DFT results

ferroelectric Pca2_1 Hf0.5Zr0.5O2(001) film sandwiched between W(110) electrodes under short-circuit conditions, 8 cation planes thick, ordered alloy, bcc W strained to fit the film, abrupt single-domain model, polarization counted from cubic fluorite, with 1/2 O added and 1/2 H added for each outermost cation at its top interface, polarized away from the top interface, at the interface that the polarization points away from / r²SCAN+rVV10 (remark: not checked against measurements) / distance from the film's outermost cations to the electrode's first plane 3.09 Å / buckling of the electrode's first plane 0.25 Å / Bader charge of the nearer half of the electrode 8.03 e/nm² / mean Bader charge of the film's outermost H -0.46 e / mean Bader charge of the film's outermost O -1.22 e / greatest height of the film's H beyond its outermost cations 2.07 Å